Calculated properties

formula	case	functional	remark	result
borosilicate glass with an atomic ratio B:Si = 4:15 (modeled as Si₃₀B₈O₇₂)	one H2O molecule, at one cell's bottleneck, in a ring of 8 Si, 2 B and 10 O atoms, centred 2.21 Å from the nearest atom of the undisturbed glass, closest contact H to O 1.86 Å	r²SCAN+rVV10	the glass is a bond-switching model; a lower path may be missing	jump length across the barrier 3.7 angstrom; maximum net displacement of a glass atom in the jump over the barrier 1.1 angstrom; diffusion barrier of that individual hop from its less stable site, with coarser settings 0.28 eV; activation energy for that single hop out of the deeper well (coarser computational settings) 0.81 eV
amorphous TiSi2O6	one Ne atom, at one cell's bottleneck, in a ring of 3 Ti, 4 Si and 7 O atoms, centred 2.22 Å from the nearest atom of the undisturbed glass, closest contact Ne to O 2.40 Å	r²SCAN+rVV10	a learned potential made the glass	jump length across the barrier 5.3 angstrom; maximum net displacement of a glass atom in the jump over the barrier 0.2 angstrom; diffusion barrier of that individual hop from its less stable site, with coarser settings 0.32 eV; activation energy for that single hop out of the deeper well (coarser computational settings) 0.40 eV
amorphous GeSe2	one Kr atom, at one cell's bottleneck, centred 2 Å from the nearest atom of the undisturbed glass, closest contact Kr to Se 3.25 Å	r²SCAN+rVV10	a learned potential made the glass; one of the path's saddles is unconfirmed, so the barrier may be too low	jump length across the barrier 6.7 angstrom; maximum net displacement of a glass atom in the jump over the barrier 0.8 angstrom; diffusion barrier of that individual hop from its less stable site, with coarser settings 0.13 eV; activation energy for that single hop out of the deeper well (coarser computational settings) 1.09 eV
amorphous HfO2	one triplet O2 molecule, at one cell's bottleneck, in a ring of 4 Hf and 4 O atoms, centred 1.77 Å from the nearest atom of the undisturbed glass, closest contact O to O 2.09 Å	r²SCAN+rVV10	a learned potential made the glass; the search can miss sites where the gas takes an electron or reacts; for the intact gas, which may also react with the glass; the gas is partly an ion, which semilocal DFT favours; some of the gas's spin passes to the glass; a lower path may be missing	jump length across the barrier 3.3 angstrom; maximum net displacement of a glass atom in the jump over the barrier 1.2 angstrom